Si2H2Cl4 in P21/c, No. 14, pressurized to 2 GPa by HSE06+D3 => calculated band gap 5.79 eV
RuRhCo6 in Pmm2, No. 25, ε_biax = -1% in the (001) plane by PBEsol+DMFT => calculated band gap 0.00 eV
KNa2AsO4 in I222, on the lattice of KAg2AsO4 by PBEsol+U+D3(BJ) => calculated band gap 3.45 eV
In2SeS in P2/m by DD-RSH-CAM => calculated band gap 1.15 eV
Ba2PbScTi2O9 in P-3m1 by HSE06 => calculated band gap 0.00 eV
Ti3Sn in Pm-3m, No. 221, ε_biax = -2.4% in the (110) plane by HSE06 => calculated band gap 0.00 eV
Ni4Cu5Sn3 in P3m1 by PBEsol => calculated band gap 0.00 eV
PtFeCo6 in Cmmm, No. 65 by optPBE-vdW => calculated band gap 0.00 eV